Calculated properties

Calculations on ScInYGaN4 (P2/m) (-0.8% [100] uniaxial strain) with PBEsol (remark: doubtful: the gap is so narrow that the bands may be inverted) yield a harmonic average of the effective mass of holes over crystal directions of 0.517 mₑ.